Hg-Cu compound HgCu5 [P-62m] / HISS / density of states within about 0.2 eV of the Fermi energy: 0.213 states/eV per atom
Sn3Ge12Pb [P3m1], +1% uniaxial strain along [11-20], other dimensions held / r²SCAN / mean nearest-neighbour distance: 2.532 Å / distance from lead to the closest atom in its first coordination shell: 2.659 Å / d_max from Pb to its first coordination shell: 2.708 Å
Bi6S2Te7 [C2/m] / SCAN+rVV10 / calculated band gap Eg: 0.4 eV
CrMoPAs3 [Cm], on the lattice of WMoPAs3 / PBEsol / density of states within about 0.2 eV of the Fermi energy: 0.400 states/eV per atom
GeZnSi2O6 [P3m1] / PBEsol / ΔHf: -1.6 eV/atom
C12H6S6 [C2/c], on the lattice of C12H6Se6 / PBEsol+D3(BJ) (remark: doubtful) / directionally averaged hole effective mass (harmonic mean): 4.211 m0
Y-Pt-In compound Y2Pt2In [P4/mbm] / HSE06 / calculated band gap Eg: 0.0 eV
Mn-Fe-Co-Ni compound Mn6Fe3Co2Ni [Cm], +1% biaxial strain in the (001) plane / MEAM (force field) / cell volume per atom: 12 A^3/atom